| Formula | Space group | System | Method | Remark | Result |
|---|---|---|---|---|---|
| chalcopyrite ZnSnAs2 | I-42d | - | PBEsol | - | min. optical phonon freq. at Γ (imag. as negative) 59.14 1/cm |
| Ga2BiAsO8 | Cmmm | on the lattice of Ga2BiSbO8 | r2SCAN | doubtful: differences from other cells or methods may come from unequal k-meshes, smearings or other settings | min. optical phonon freq. at Γ (imag. as negative) 107.0 1/cm |
| Cd3Hg3S4Se2 | P3m1, trigonal | - | MACE-MPA-0 (machine-learned potential) | - | min. optical phonon freq. at Γ (imag. as negative) 17.17 1/cm |
| ZrIrCuAl | F-43m, cubic | - | r2SCAN | - | min. optical phonon freq. at Γ (imag. as negative) 90.92 1/cm |
| SrSnS2 | P21/m, monoclinic | - | PET-OMAD-S (machine-learned potential) | - | min. optical phonon freq. at Γ (imag. as negative) 40.48 1/cm |
| CuAl5 | I4/mcm, tetragonal | - | PET-MAD-S 1.6 (machine-learned potential) | - | min. optical phonon freq. at Γ (imag. as negative) 117.5 1/cm |
| Fe2Ni2Al | R-3m, rhombohedral | - | r2SCAN | - | min. optical phonon freq. at Γ (imag. as negative) 181.9 1/cm |
| LiHfIrGe | F-43m, cubic | +1.5% shear strain between [001] and [110] | r2SCAN | - | min. optical phonon freq. at Γ (imag. as negative) 156.8 1/cm; average high-frequency dielectric constant 15.50; static refractive index n(0) averaged over directions 3.937 |
| Ge3Si2 | R-3m, rhombohedral | - | PBEsol | - | min. optical phonon freq. at Γ (imag. as negative) 51.50 1/cm |
| SrO2 | Cmcm, orthorhombic | - | r2SCAN+D4 | - | min. optical phonon freq. at Γ (imag. as negative) 89.74 1/cm; average high-frequency dielectric constant 2.674; static refractive index n(0) averaged over directions 1.635 |
| Ba2NiAgN | P4/mmm | - | SOGGA | - | min. optical phonon freq. at Γ (imag. as negative) 34.33 1/cm |
| WSi3C4 | Amm2, orthorhombic | -4.5% biaxial strain in the (001) plane | r2SCAN | - | min. optical phonon freq. at Γ (imag. as negative) 136.2 1/cm |
| B11 TiAg | P4/nmm, tetragonal | +0.8% uniaxial strain along [110] | MACE-MPA-0 (machine-learned potential) | - | min. optical phonon freq. at Γ (imag. as negative) 83.74 1/cm |
| Ba5Sb2OTe | P4/mmm, tetragonal | on the lattice of Ba5Sb2OSe | r2SCAN | - | min. optical phonon freq. at Γ (imag. as negative) 31.14 1/cm |
| MgZrRu4 | F-43m, cubic | +3% biaxial strain in the (001) plane | r2SCAN | - | min. optical phonon freq. at Γ (imag. as negative) 59.18 1/cm |
| Ga2B4As3Sb3 | P3m1, trigonal | - | r2SCAN | - | min. optical phonon freq. at Γ (imag. as negative) 50.51 1/cm; direction-averaged lattice contribution to the thermal conductivity at 300 K 45.30 W m-1 K-1; phonon thermal conductivity κ_ph in the plane normal to c at 300 K 55.74 W m-1 K-1; mean κ_lat of the monoisotopic crystal at T = 300 K 48.30 W m-1 K-1 |
| Rb2CaCl2I2 | I4/mmm | -1% biaxial strain in the (001) plane | PBEsol | - | min. optical phonon freq. at Γ (imag. as negative) 30.92 1/cm; average high-frequency dielectric constant 3.066; static refractive index n(0) averaged over directions 1.751; birefringence n_∥ − n_⊥ relative to the optic axis 0.038 |
| Cd3SSeTe | Imm2, orthorhombic | - | PET-OMat-S (machine-learned potential) | - | min. optical phonon freq. at Γ (imag. as negative) 35.24 1/cm |
| CaScAu2Pb2 | P-3m1, trigonal | - | PBEsol | doubtful: it relaxed to a cell whose proportions differ from the given one's by over 8% | min. optical phonon freq. at Γ (imag. as negative) 47.09 1/cm |
| Hf2Mn3Fe | R-3m, rhombohedral | +1% uniaxial strain along [0001] | PBEsol | - | min. optical phonon freq. at Γ (imag. as negative) 139.6 1/cm |
| Hg3ZnS3Se | P3m1, trigonal | on the lattice of Cd3ZnS3Se | MACE-MPA-0 (machine-learned potential) | - | min. optical phonon freq. at Γ (imag. as negative) 17.89 1/cm |
| Sn2Si3C3 | Pm, monoclinic | +0.5% biaxial strain in the (100) plane | PET-MAD-S 1.6 (machine-learned potential) | - | min. optical phonon freq. at Γ (imag. as negative) 68.06 1/cm |
| FrPtF6 | R-3m, rhombohedral | +2% biaxial strain in the (0001) plane | HSE03 | doubtful: the cell isn't fully relaxed | min. optical phonon freq. at Γ (imag. as negative) 34.28 1/cm |
| Ga4Pb | I4/m, tetragonal | on the lattice of Al4Pb | PET-OMat-S (machine-learned potential) | - | min. optical phonon freq. at Γ (imag. as negative) 49.73 1/cm |
| NiAs-type BaO | P63/mmc, hexagonal | +1.2% uniaxial strain along [1-100] | HSE06 | - | min. optical phonon freq. at Γ (imag. as negative) 76.22 1/cm |
| brookite TiO2 | Pbca | +6.75% shear strain between [100] and [001] | r2SCAN | - | min. optical phonon freq. at Γ (imag. as negative) 101.7 1/cm |
| TiNbGe | I4/mmm, tetragonal | - | r2SCAN | - | min. optical phonon freq. at Γ (imag. as negative) 117.7 1/cm |
| BaAgGe3 | I4mm, tetragonal | - | PBEsol | - | min. optical phonon freq. at Γ (imag. as negative) 80.84 1/cm; 300 K lattice-scattering resistivity in the basal plane 11.68 micro-ohm cm; c-axis ρ_e-ph at 300 K 81.64 micro-ohm cm; EPC constant λ 0.326; electron mean free path at 300 K 12.64 nm |
| BaPtZn | P63/mmc, hexagonal | - | r2SCAN | - | min. optical phonon freq. at Γ (imag. as negative) 48.87 1/cm; 300 K lattice-scattering resistivity in the basal plane 14.27 micro-ohm cm; c-axis ρ_e-ph at 300 K 24.41 micro-ohm cm; EPC constant λ 0.235; electron mean free path at 300 K 14.26 nm |
| Y2BiO2 | I4/mmm | +1.5% uniaxial strain along [100] | HSE06 | - | min. optical phonon freq. at Γ (imag. as negative) 57.09 1/cm |
| Mg6TiO8 | Fm-3m | -0.75% uniaxial strain along [001] | PBEsol | - | min. optical phonon freq. at Γ (imag. as negative) 191.3 1/cm |
| Cd4Hg2STe5 | P3m1 | - | PBEsol | - | min. optical phonon freq. at Γ (imag. as negative) 15.32 1/cm |